DFT results

Task: estimate the r2SCAN result for magnesium nickel hydride (MgNiH<sub>3</sub>) (Pm-3m, No. 221).
Answer: density ρ 3.944 g/cm^3, ⟨d<sub>NN</sub>⟩ 1.791 Å and mean separation ⟨d⟩ between magnesium and its 12 closest neighbors 2.340 Å

Task: estimate the HSE06 result for Hf5Zn2Al (Fmmm).
Answer: mean atomic volume 19 Å^3/atom

Task: estimate the MS1 result for the (11-20) surface plane of sodium silver thallium selenide (NaAg<sub>2</sub>TlSe<sub>2</sub>) (P-3m1, No. 164) (11.1 Å film).
Answer: CBM depth below vacuum 3.9 eV

Q: What does rev-vdW-DF2 give for titanium tin telluride (TiSnTe<sub>4</sub>) (Cmc2<sub>1</sub>, No. 36)?
A: The enthalpy of formation is -0.4 eV atom⁻¹.

Task: estimate the r2SCAN result for the (101) surface of γ-ZrH (P42/mmc) (5.4 Å film).
Answer: density of states within about 0.2 eV of the Fermi energy 0.977 states/eV per atom

Q: What does LDA give for a two-dimensional (2D) nanosheet of monoclinic In2SSeTe (Cm, no. 8) (1 monolayer) (remark: doubtful: it includes the strain energy of another functional's geometry)?
A: The enthalpy of formation is -0.3 eV atom⁻¹.

Task: estimate the HSE06 result for the (110) surface of Pb4SnS5 (I4/m) (19.7 Å film).
Answer: theoretical smallest direct gap 0.894 eV

Q: What does LDA give for ZrClBr<sub>2</sub> (Cmcm, No. 63)?
A: The density of states within about 0.4 eV of the Fermi energy is 0.740 states/eV per atom.